compound & symmetry & case & theory & ΔH$_f$ [eV atom⁻¹] & measured \\
\hline
Nb$_3$Au$_2$ & I4/mmm & - & r2SCAN+rVV10 & -0.20 & - \\
Ni2Si3 & P63/mmc & - & r2SCAN meta-GGA & -0.39 & - \\
Hf$_3$Nb$_2$Ga$_3$ & P6$_3$/mcm & - & r2SCAN meta-GGA & -0.54 & - \\
Cs2Pd2Hg & R-3m & - & r2SCAN+rVV10 & -0.19 & - \\
BaMg$_8$Al$_4$ & I4/mmm & - & r2SCAN meta-GGA & -0.09 & - \\
Pt3Bi4Te2 & P31m & - & r2SCAN+D4 & -0.32 & - \\
RuIr3 & I4/mmm & - & r2SCAN meta-GGA & -0.04 & - \\
ScZn$_8$In$_7$P$_8$S$_8$ & P1 & - & HSE06 hybrid DFT & -0.64 & - \\
Ag2HgSnTe4 (silver mercury tin telluride) & No. 121 & - & r2SCAN+rVV10 & -0.14 & - \\
CsBi$_2$CuS$_4$ & Cmc2$_1$ & - & r2SCAN meta-GGA & -0.65 & - \\
SrZnNi(PO$_4$)$_2$ & P$\bar{1}$ & - & r2SCAN+U & -2.51 & - \\
Mg2Cd3TeS4 & I-4m2 & - & r2SCAN meta-GGA & -1.07 & - \\
ordered Mg$_{0.5}$Cd$_{0.5}$Te & P$\bar{4}$m2 & - & HSE06 hybrid DFT & -0.82 & - \\
Gd2AuGe & Amm2 & - & r2SCAN meta-GGA & -0.90 & - \\
Co$_3$In$_2$O$_8$ & C2/m & - & DFT (PBEsol) & -1.29 & - \\
CeIrGeO & P4/nmm & - & r2SCAN meta-GGA & -1.97 & - \\
ordered Hf$_{0.9375}$Zr$_{0.0625}$O$_2$ & Im$\bar{3}$m & - & r2SCAN meta-GGA & -3.78 & - \\
Ti8C4N & R-3m & - & r2SCAN meta-GGA & -1.02 & - \\
Ho$_3$Pt$_4$Al$_4$ & Immm & - & r2SCAN+rVV10 & -1.22 & - \\
Ti$_{16}$Ge$_8$Si$_{24}$C & P1 & no spin & r2SCAN meta-GGA & -0.42 & - \\
ordered Al$_2$Ge$_{0.0625}$Si$_{0.9375}$Te & P$\bar{4}$ & - & HSEsol & -0.20 & - \\
PuI3 & Cmcm & - & r2SCAN+rVV10 & -1.42 & formation enthalpy -133 kcal/mol (298 K) \\
ordered Ag$_5$Ge$_{0.125}$Si$_{0.875}$O$_4$ & Cm & - & r2SCANh & -0.96 & - \\
Zr2TaTe6 & C2/m & - & r2SCAN meta-GGA & -0.82 & - \\